DFT results

We ran GGA-PBEsol on Ru5Pt2Si2Ge2 (P3m1) and found that its crystal density is 11.35 g/cm3, its average nearest-neighbor distance ⟨d_NN⟩ is 2.475 Å, its a is 4.079 Å, its lattice constant c is 11.14 Å and its mean first-shell distance at the Pt site is 2.793 Å.